Calculated properties

At the HISS level, interstitial H near the interface of Al2O3 on In-terminated InP(001) (1.7 Å into the InP from interface 2, the lower cation-terminated (001) face of InP against Al2O3, bonded to 1 P at charge +1, bonded to 1 P at charge -1) (remark: one site in one model; shallow levels aren't counted; its depth differs with its charge) shows a stable charge with the Fermi level at the VBM of InP of 1 e and a stable charge with the Fermi level at the CBM of InP of -1 e.